Simulation summary

1. tetragonal ZnMn$_{4}$S$_{5}$ (I$\bar{4}$m2): r2SCAN bulk modulus 63 GPa
2. Mo4CH2 (Pbam): PBEsol bulk modulus 290 GPa